[r²SCAN] GST-124 (GeSb2Te4) in R-3m, Si-for-Sb substitution (SiSb), 1 of 8 replaced: density of states within about 0.4 eV of the Fermi energy = 0.386 states/eV per atom
[SCAN] VPd3Ni2Si2Ge in Pm: density of states within about 0.4 eV of the Fermi energy = 0.506 states/eV per atom, electron spin polarization in an energy window around E_F = -4.64 %, highest spin magnetic moment among all atomic sites = 1.713 μB
[GGA-PBEsol] Fe2CoNi2 in I4/mmm, Ag-for-Ni substitution (AgNi), 1 of 10 replaced: density of states within about 0.4 eV of the Fermi energy = 1.115 states/eV per atom, electron spin polarization in an energy window around E_F = -29.90 %, net magnetic moment of the simulation cell (spin only) = 37.5 μB, highest spin magnetic moment among all atomic sites = 2.519 μB
[LDA] Cr5Te8 in P-3m1: density of states within about 0.4 eV of the Fermi energy = 0.537 states/eV per atom, electron spin polarization in an energy window around E_F = 58.49 %, highest spin magnetic moment among all atomic sites = 2.876 μB
[GGA-PBEsol] Ni in R-3m, under +1.6% of biaxial strain in the (111) plane: density of states within about 0.4 eV of the Fermi energy = 1.589 states/eV per atom, electron spin polarization in an energy window around E_F = -70.22 %, highest spin magnetic moment among all atomic sites = 0.660 μB [measured: unstrained Ni (fcc, Fm-3m): ordered moment = 0.6 μB (for Ni, 0 K, neutron diffraction)]
[GGA-PBE] CaF2-type nickel disilicide, Ge-for-Si substitution (GeSi), 1 of 16 replaced: density of states within about 0.4 eV of the Fermi energy = 0.295 states/eV per atom
[r²SCAN] Mo3IrO8 in R-3, neutral O interstitial (O_i), 24-atom simulation cell: density of states within about 0.4 eV of the Fermi energy = 0.291 states/eV per atom, electron spin polarization in an energy window around E_F = 83.20 %, net magnetic moment of the simulation cell (spin only) = 7.951 μB, highest spin magnetic moment among all atomic sites = 1.004 μB
[vdW-DF-cx] Ti3Co2NiSi3 in Amm2: density of states within about 0.4 eV of the Fermi energy = 0.751 states/eV per atom
[GGA-PBEsol] FePtNi6 in P4/mmm, neutral Ni vacancy (VNi) (next to 8 Ni and 4 Pt), 32-atom simulation cell: density of states within about 0.4 eV of the Fermi energy = 1.149 states/eV per atom, electron spin polarization in an energy window around E_F = -54.74 %, net magnetic moment of the simulation cell (spin only) = 28.25 μB, highest spin magnetic moment among all atomic sites = 2.829 μB
[r²SCAN] Ta2CN in Pmma, H-for-N substitution (HN), 1 of 8 replaced: density of states within about 0.4 eV of the Fermi energy = 0.448 states/eV per atom
[GGA-PBE] RuNbO4 in Cmmm, neutral Ru vacancy (VRu), 24-atom simulation cell: density of states within about 0.4 eV of the Fermi energy = 0.582 states/eV per atom
[rSCAN] ZrTaB4 in P6/mmm: density of states within about 0.4 eV of the Fermi energy = 0.227 states/eV per atom
[LDA] molybdenum tetraboride (MoB4) in Immm: density of states within about 0.4 eV of the Fermi energy = 0.101 states/eV per atom
[GGA-PBE] ZnPb3 in Pm-3m (remark: doubtful): density of states within about 0.4 eV of the Fermi energy = 0.525 states/eV per atom
[LDA] RbBiO3 in Pm-3m: density of states within about 0.4 eV of the Fermi energy = 0.355 states/eV per atom, G_Hill = 73.86 GPa, aggregate Young's modulus Y (VRH) = 175.9 GPa, elastic constant C11 = 238.2 GPa, elastic constant C12 = 22.97 GPa, elastic constant C44 = 57.17 GPa
[optB88-vdW] Li3Zn in Fm-3m, Sn-for-Zn substitution (SnZn), 1 of 8 replaced: density of states within about 0.4 eV of the Fermi energy = 0.405 states/eV per atom